Calculated properties

Within optB88-vdW//r²SCAN+rVV10, the reaction O-H* + Hf(NO3)4 → O-Hf(NO3)3* + HNO3 at a full inhibitor layer of aniline (bound by aniline + OH* → C6H6N* + H2O; 4.2 per nm²) on amorphous HfO2 with 6.7 OH per nm² (1.19 nm² cell) (remark: not checked against measurements; a surface atom is drawn up, over an unknown barrier; from a constrained structure, not a true saddle; one patch of a glass that a learned potential made; the top may be a constrained point on the way into the layer) is found to have a TS energy relative to separated reactants of 0.99 eV and a ΔE‡ shift of the TS level by the inhibitor (inhibited − uninhibited, best site on each) of 2.51 eV.